Simulation summary

- tetragonal BaRh2P2 (I4/mmm, No. 139), point defect Ir_{Rh}, 1 out of 10: DFT-PBEsol density of states within about 0.4 eV of the Fermi level 0.609 states/eV per atom
- monoclinic Zr3TiMoC5 (Cm, No. 8): DFT-HSE06 density of states within about 0.4 eV of the Fermi level 0.173 states/eV per atom
- orthorhombic Ca5Ag3 (Fmmm, No. 69), neutral point defect Ag_{i}, 32-atom supercell: r2SCAN-L density of states within about 0.4 eV of the Fermi level 0.672 states/eV per atom
- C54 TiSi2: HISS density of states within about 0.4 eV of the Fermi level 0.255 states/eV per atom
- monoclinic Pt4AuZn10 (C2/m, No. 12), neutral point defect Au_{Pt} (site 1 of 2), 45-atom supercell: DFT-PBEsol density of states within about 0.4 eV of the Fermi level 0.327 states/eV per atom
- tetragonal Sc2Zn2Sn (P4/mbm, No. 127), neutral point defect V_{Sc}, 30-atom supercell: DFT (LDA) density of states within about 0.4 eV of the Fermi level 0.642 states/eV per atom
- trigonal Sn2Si9C (P3m1, No. 156): DFT (LDA) density of states within about 0.4 eV of the Fermi level 0.163 states/eV per atom
- NpPt3 (P63/mmc): DFT-PBEsol density of states within about 0.4 eV of the Fermi level 1.946 states/eV per atom, spin polarisation near the Fermi level 92.31 %, largest spin moment on one atom 2.958 μB
- TaMoCo5Al (Amm2), neutral Co vacancy (site 3 of 3), 32-atom cell: DFT-HSE06 density of states within about 0.4 eV of the Fermi level 0.436 states/eV per atom
- cubic CaAgZn4 (F-43m, No. 216), point defect Sc_{Ca}, 1 out of 4: r2SCAN+SOC density of states within about 0.4 eV of the Fermi level 0.396 states/eV per atom
- tetragonal Ba2Ga3Al4Ge (P-4m2, No. 115): r2SCAN+D3(BJ) (remark: doubtful) density of states within about 0.4 eV of the Fermi level 0.195 states/eV per atom
- hexagonal Y5Ge3 (P63/mcm, No. 193), point defect As_{Ge}, 1 out of 12: MS-PBEl density of states within about 0.4 eV of the Fermi level 0.575 states/eV per atom
- trigonal Ga7AlN5As3 (P3m1, No. 156), point defect Sn_{Ga} (next to 1 N), 1 out of 14: SOGGA density of states within about 0.4 eV of the Fermi level 0.088 states/eV per atom
- Mn3Ge (P63/mmc), In substituting for Ge, 1 in 6: DFT-r2SCAN (remark: doubtful: the cell isn't fully relaxed) density of states within about 0.4 eV of the Fermi level 0.702 states/eV per atom, spin polarisation near the Fermi level -31.77 %, net spin moment of the cell 60.72 μB, largest spin moment on one atom 3.518 μB
- Ti3RhCo5Ir3 (P2/m): DFT-r2SCAN (remark: doubtful: two programs disagree under PBEsol) density of states within about 0.4 eV of the Fermi level 0.972 states/eV per atom
- monoclinic In5GaN4As2 (Cm, No. 8), neutral point defect V_{In} (site 2 of 5), 24-atom supercell: DFT-PBEsol (remark: doubtful: it relaxed to a cell whose proportions differ from the given one's by over 8%) density of states within about 0.4 eV of the Fermi level 0.186 states/eV per atom
- monoclinic Lu4B3C4 (P2/m, No. 10), neutral point defect V_{Lu} (5-fold site), 44-atom supercell: DFT-PBEsol density of states within about 0.4 eV of the Fermi level 0.240 states/eV per atom
- orthorhombic NbW2MoS8 (Imm2, No. 44), point defect Ga_{W}, 1 out of 4: r2SCAN+D3(BJ) density of states within about 0.4 eV of the Fermi level 0.459 states/eV per atom
- LaTa2SiGeC (P4mm): DFT-HSE06 density of states within about 0.4 eV of the Fermi level 0.409 states/eV per atom
- TaNb4N5 (Cm): r2SCAN+rVV10 (remark: doubtful: the average over energy may be far from the value at the Fermi level itself, and can even change the other way) density of states within about 0.4 eV of the Fermi level 0.109 states/eV per atom
- L11 PdAg, point defect In_{Pd}, 1 out of 16: WC (remark: doubtful) density of states within about 0.4 eV of the Fermi level 0.481 states/eV per atom
- Mn5Si3-type Zr5Si3 (P63/mcm, No. 193), point defect Au_{Zr} (8-fold site), 1 out of 20: DFT-PBEsol density of states within about 0.4 eV of the Fermi level 0.574 states/eV per atom
- rhombohedral Sr2Al3Sn (R-3m, No. 166): HSEsol density of states within about 0.4 eV of the Fermi level 0.334 states/eV per atom
- trigonal Sc3Sb2S (P-3m1, No. 164), neutral point defect V_{Sb}, 24-atom supercell: mBEEF density of states within about 0.4 eV of the Fermi level 0.434 states/eV per atom
- LaRh2PtB (P4/mmm), neutral B vacancy, 30-atom cell: DFT-HSE06 density of states within about 0.4 eV of the Fermi level 0.377 states/eV per atom
- cubic ScCoCuSn (F-43m, No. 216), neutral point defect Co_{Sc}, 32-atom supercell: AM05 density of states within about 0.4 eV of the Fermi level 0.720 states/eV per atom, spin polarisation near the Fermi level -6.28 %, net spin moment of the cell 1.547 μB, largest spin moment on one atom 1.137 μB
- rhombohedral MgHf2C (R3m, No. 160), point defect Si_{C}, 1 out of 7: DFT-PBEsol density of states within about 0.4 eV of the Fermi level 0.624 states/eV per atom
- orthorhombic Sc2AlSi2 (Immm, No. 71), neutral point defect V_{Al}, 40-atom supercell: DFT-HSE06 density of states within about 0.4 eV of the Fermi level 0.391 states/eV per atom
- BaCaGa2Si2 (P63/mmc): DFT-HSE06 density of states within about 0.4 eV of the Fermi level 0.335 states/eV per atom
- Ti2Zn5Sn (Pbam), Cd substituting for Zn (site 3 of 3), 1 in 20: DFT (LDA) density of states within about 0.4 eV of the Fermi level 0.436 states/eV per atom
- Ta3Rh (Pm-3n), neutral Rh vacancy, 32-atom cell: DFT-r2SCAN density of states within about 0.4 eV of the Fermi level 0.708 states/eV per atom
- Cu3Au-type MnPt3, point defect Ir_{Pt}, 16.7% Ir doping: DFT (LDA) density of states within about 0.4 eV of the Fermi level 0.917 states/eV per atom, spin polarisation near the Fermi level 44.62 %, net spin moment of the cell 7.567 μB, largest spin moment on one atom 3.328 μB